DFT results

formula & theory & bulk modulus B [GPa] \\
\hline
wilhelmkleinite (ZnFe$_{2}$As$_{2}$O$_{10}$H$_{2}$) & r2SCAN+U & 99 \\